At the hybrid DFT (HSE06) level, tantalum nitride(110) [I4<sub>1</sub>md] (13.3 Å film) shows an ionization potential of 3.16 eV.
At the HISS level, the (010) surface of CsBF4 [Pnma] (8.7 Å film) shows an ionization potential of 10.88 eV.